Simulation summary

| compound | space group | system | functional | remark | substitution energy [eV] |
|---|---|---|---|---|---|
| TiSiO$_{4}$ | C2, #5 | substitutional Nb on the Ti site, 1 in 6 | GGA-PBEsol | - | 2.73 |
| W$_{2}$S$_{3}$Se | P-3m1, #164 | substitutional Sb on the Se site, 1 in 6 | optB86b-vdW | doubtful: it includes the strain energy of another functional's geometry | 2.21 |
| RbSn2AsBr2 | P-6m2, no. 187 | Se_Br defect, site fraction 1/8 | GGA-PBEsol | doubtful | 1.01 |
| SnBiSbTe$_{4}$ | R3m, #160 | substitutional Zn on the Bi site, 1 in 4 | rev-vdW-DF2 | - | 0.35 |
| As$_{2}$S$_{3}$ | C2/m, #12 | substitutional C on the As site (6-fold site), 1 in 12 | DFT-LDA | doubtful: it includes the strain energy of another functional's geometry | 2.82 |
| Al2GaN3 | I4/mmm | S substituting for N (next to 2 Al and 4 Ga), 1 in 15 | MACE-MPA-0+D3(BJ) (machine-learned potential) | - | 2.79 |
| Sn$_{5}$Ge | P1, #1 | substitutional Sb on the Sn site (site 8 of 10), 1 in 20 | MACE-MPA-0 (machine-learned potential) | - | 0.17 |
| Pb2CO3Br2 | P4/mbm | Te substituting for Br (13-fold site), 1 in 8 | GGA-PBEsol | - | 2.63 |
| BaPtSb | P-6m2 | Bi substituting for Sb, 1 in 8 | revPBE | doubtful: it includes the strain energy of another functional's geometry | 0.59 |
| InAlPAs | R3m, #160 | substitutional Ge on the As site, 1 in 7 | DFT-LDA | - | 1.73 |
| HfTiO$_{4}$ | I-4m2, #119 | substitutional Nb on the Ti site, under -1.6% of biaxial strain in the (001) plane, 1 in 5 | PET-OMat-S (machine-learned potential) | - | 1.71 |
| ScGe$_{2}$SbTe$_{5}$ | P3m1, #156 | substitutional Bi on the Ge site (site 2 of 2), 1 in 8 | rev-vdW-DF2 | - | 0.51 |
| Ta2NbN3 | P-6 | Pb substituting for Ta (3-fold site), 1 in 12 | DFT-LDA | doubtful: it includes the strain energy of another functional's geometry | 5.79 |
| L12 TaAl$_{3}$ | - | substitutional Cu on the Al site, 1 in 24 | MACE-MPA-0 (machine-learned potential) | - | -0.84 |
| NbMoN$_{2}$ | Pmm2, #25 | substitutional Hf on the Nb site, 1 in 8 | r²SCAN | doubtful | -1.19 |
| AlSe | P-6m2, #187 | substitutional S on the Se site (site 2 of 2), 1 in 16 | r²SCAN+rVV10 | doubtful: it includes the strain energy of another functional's geometry | -0.43 |